Crystal  Symmetry  System  Functional  Change in total magnetization of the cell upon insertion of one Si atom [Bohr magnetons]
orthorhombic Sc2Zn3Ga3  Pmmm, #47  Si_i defect  r²SCAN  0.00
trigonal Pt2Ga2Al  P-3m1, #164  Si_i defect  r²SCAN  0.00